Computed values

thortveitite (Sc2Si2O7) by r²SCAN -> electric field gradient Vzz at Sc 3.87 ×10²¹ V/m², quadrupole asymmetry parameter for scandium 0.50, abs(CQ) for Sc 20.6 MHz, maximum scandium nuclear quadrupole resonance (NQR) frequency 4.30 MHz, electric field gradient Vzz at Si 1.96 ×10²¹ V/m², quadrupole asymmetry parameter for silicon 0.35
SmMg2Cu9 [P6_3/mmc, No. 194] by r²SCAN -> electric field gradient Vzz at Mg 0.00 ×10²¹ V/m²
C12H18N8O2 [P-1, No. 2] by r2SCAN+rVV10 -> electric field gradient Vzz at O 12.1 ×10²¹ V/m², quadrupole asymmetry parameter for oxygen 0.98, abs(CQ) for O 7.46 MHz, maximum oxygen nuclear quadrupole resonance (NQR) frequency 1.98 MHz
Sr2CoScPO3 [P4/nmm, No. 129] by r²SCAN -> electric field gradient Vzz at Co -5.19 ×10²¹ V/m², quadrupole asymmetry parameter for cobalt 0.00, abs(CQ) for Co 52.7 MHz, maximum cobalt nuclear quadrupole resonance (NQR) frequency 11.3 MHz, electric field gradient Vzz at Sc 6.79 ×10²¹ V/m², quadrupole asymmetry parameter for scandium 0.00
ordered Ta2.5Nb2.5Rh [C2/m, No. 12] by r²SCAN -> electric field gradient Vzz at Rh -3.27 ×10²¹ V/m², quadrupole asymmetry parameter for rhodium 0.50
Ca2PdAl7 [P-4m2, No. 115] by r²SCAN -> electric field gradient Vzz at Ca 0.84 ×10²¹ V/m², quadrupole asymmetry parameter for calcium 0.63, abs(CQ) for Ca 0.827 MHz, maximum calcium nuclear quadrupole resonance (NQR) frequency 0.170 MHz, electric field gradient Vzz at Pd -3.19 ×10²¹ V/m², quadrupole asymmetry parameter for palladium 0.00
C14H9ClN4O5S [P-1] by r2SCAN+rVV10 -> electric field gradient Vzz at S 19.8 ×10²¹ V/m², quadrupole asymmetry parameter for sulfur 0.94, abs(CQ) for S 33.3 MHz, maximum sulfur nuclear quadrupole resonance (NQR) frequency 18.9 MHz, electric field gradient Vzz at Cl 37.6 ×10²¹ V/m², quadrupole asymmetry parameter for chlorine 0.19
Sc3ZnN [Cmcm, No. 63] by r²SCAN -> electric field gradient Vzz at Zn 6.14 ×10²¹ V/m², quadrupole asymmetry parameter for zinc 0.02, abs(CQ) for Zn 18.1 MHz, maximum zinc nuclear quadrupole resonance (NQR) frequency 5.43 MHz, electric field gradient Vzz at N -0.31 ×10²¹ V/m², quadrupole asymmetry parameter for nitrogen 0.70
Y5RuSb2 [Pnma] by r2SCAN+rVV10 -> electric field gradient Vzz at Ru 6.95 ×10²¹ V/m², quadrupole asymmetry parameter for ruthenium 0.34, abs(CQ) for Ru 77.3 MHz, maximum ruthenium nuclear quadrupole resonance (NQR) frequency 22.7 MHz, electric field gradient Vzz at Sb -4.07 ×10²¹ V/m², quadrupole asymmetry parameter for antimony 1
Fe2NiAl [Immm, No. 71] by r²SCAN -> electric field gradient Vzz at Fe 4.89 ×10²¹ V/m², quadrupole asymmetry parameter for iron 0.13, electric field gradient Vzz at Ni -1.90 ×10²¹ V/m², quadrupole asymmetry parameter for nickel 0.35, abs(CQ) for Ni 7.43 MHz, maximum nickel nuclear quadrupole resonance (NQR) frequency 3.79 MHz
Mg2IrSi [P63/mmc] by r²SCAN -> electric field gradient Vzz at Mg -0.26 ×10²¹ V/m², quadrupole asymmetry parameter for magnesium 0.00, abs(CQ) for Mg 1.25 MHz, maximum magnesium nuclear quadrupole resonance (NQR) frequency 0.376 MHz, electric field gradient Vzz at Si 7.03 ×10²¹ V/m², quadrupole asymmetry parameter for silicon 0.00
ordered AgTe0.5SeS0.5 [Cmc2_1, No. 36] by r2SCAN+rVV10 -> electric field gradient Vzz at S 17.9 ×10²¹ V/m², quadrupole asymmetry parameter for sulfur 0.14, abs(CQ) for S 30.0 MHz, maximum sulfur nuclear quadrupole resonance (NQR) frequency 15.1 MHz
Ba2NpSe2S2 [I4/mmm, No. 139] by r2SCAN+rVV10 -> electric field gradient Vzz at S -2.71 ×10²¹ V/m², quadrupole asymmetry parameter for sulfur 0.63, abs(CQ) for S 4.55 MHz, maximum sulfur nuclear quadrupole resonance (NQR) frequency 2.42 MHz
AuSn2 [Pnnm] by r²SCAN -> electric field gradient Vzz at Sn 9.93 ×10²¹ V/m², quadrupole asymmetry parameter for tin 0.80
ordered In0.875Al0.125 [Fm-3m, No. 225] by r²SCAN -> electric field gradient Vzz at Al 0.00 ×10²¹ V/m²
BaLa3Mn4O10 [Cc, No. 9] by r2SCAN+U -> electric field gradient Vzz at Ba -7.61 ×10²¹ V/m², quadrupole asymmetry parameter for barium 0.97, abs(CQ) for Ba 43.4 MHz, maximum barium nuclear quadrupole resonance (NQR) frequency 24.9 MHz